Simulation summary

crystal & case & functional & remark & Arrhenius activation energy of molecular desorption at 250 °C [eV] & log10 of the prefactor of molecular desorption in s⁻¹ at 250 °C & log10 of the first-order rate constant for molecular desorption in s⁻¹ at 150 °C & log10 of the first-order rate constant for molecular desorption in s⁻¹ at 250 °C & log10 of the first-order rate constant for molecular desorption in s⁻¹ at 350 °C \\
\hline
amorphous SiO2 surface bearing 4.1 OH groups per nm² & (cyclopentadienyl)tris(dimethylamido)hafnium adsorbed on a full inhibitor layer of acetic acid (bound by AcOH + OH* → C2H3O2* + H2O; 3.4 per nm²), less one molecule per cell,, in-plane cell area 1.45 nm² & transition-state theory on r2SCAN+rVV10 & not checked against measurements; one patch of a glass that a learned potential made; the slab has a lower form; with estimated vibrations & 0.81 & 19.1 & 9.4 & 11.3 & 12.5 \\